Simulation summary

Task: estimate the PBEsol result for the ordered Ge0.5Si0.5O2(010) surface (Pc) (5.1-Å-thick slab).
Answer: surface energy γ 0.7 J/m^2

Q: What does r²SCAN give for the wurtzite zinc(II) selenide(10-10) surface (14.0-Å-thick slab)?
A: The surface energy γ is 0.4 J/m^2.
When ZnSe (F-43m) is measured, the surface energy is 0.6 J/m² ((110) face, fracture energy, fracture experiments).

Q: What does PET-OMat-S (machine-learned potential) give for the (010) surface of Ca2AgGa (Amm2) (8.2 Å film)?
A: The surface energy γ is 0.6 J/m^2.

Task: estimate the r²SCAN result for the (0001) surface of Au2Ag (P-3m1) (14.1 Å film).
Answer: surface energy γ 0.7 J/m^2

Q: What does PBE give for the (11-20) surface of CoAl (R-3m) (4.1 Å film)?
A: The surface energy γ is 1.9 J/m^2.

Task: estimate the PET-MAD-S 1.6 (machine-learned potential) result for the AuCuSn2(010) surface (Imm2) (10.5-Å-thick slab).
Answer: surface energy γ 1.0 J/m^2

Task: estimate the PET-OMat-S (machine-learned potential) result for the HfTi5N6(100) surface (C2/m) (19.4-Å-thick slab).
Answer: surface energy γ 1.4 J/m^2

Q: What does PET-MAD-S 1.6 (machine-learned potential) give for the Al4PAs2Sb(11-20) surface (P3m1) (4.1-Å-thick slab)?
A: The surface energy γ is 0.6 J/m^2.

Q: What does PBE give for the (110) surface of zinc-blende InP (F-43m) (12.6 Å film)?
A: The surface energy γ is 0.6 J/m^2.
As measured, it has a surface energy of 0.86 J/m² ((110) face, fracture surface energy).

Q: What does PBE give for the ordered Cd0.5Zn0.5Se(11-20) surface (P3m1) (8.4-Å-thick slab)?
A: The surface energy γ is 0.2 J/m^2.

Q: What does PET-MAD-S 1.6 (machine-learned potential) give for the Ca2MgPdZn(100) surface (Imm2) (4.4-Å-thick slab)?
A: The surface energy γ is 0.8 J/m^2.

Task: estimate the LDA result for the VPt3(111) surface (Pm-3m) (9.0-Å-thick slab) (remark: doubtful: it includes the strain energy of another functional's geometry).
Answer: surface energy γ 2.2 J/m^2